Tl2Ge5S6 (P21) by HSE -> computed minimum direct band gap 0.63 eV
NaSr3SiS3 (P-1) by HSE -> computed band gap 2.05 eV
KLaBe2Si2 (P-3m1), face: (0 0 1) by r²SCAN -> Wulff-averaged surface energy 0.69 J/m2, proportion of the equilibrium particle surface occupied by the dominant facet type 41 %, ECS flatness 1.35, elongation of the equilibrium crystal habit 1, sphericity of the Wulff shape 0.92, formation energy of a 5 nm nanoparticle -0.083 eV per atom
In3SbO7 (P-1) by r²SCAN -> E_form -1.74 eV per atom
Ge2VO6 (Cmmm) by r²SCAN+U -> computed band gap 1.55 eV
Sc2GeSe4 (Fd-3m) by r²SCAN+rVV10 -> computed band gap 0.80 eV
Sr2TeSe (R-3m) by r²SCAN+rVV10 -> cell volume per atom 33.6 Å³ per atom
La4Bi2Te3 (P-3m1) by r²SCAN+D4 -> density 6.44 g/cm³, energy relative to competing phases 123 meV atom⁻¹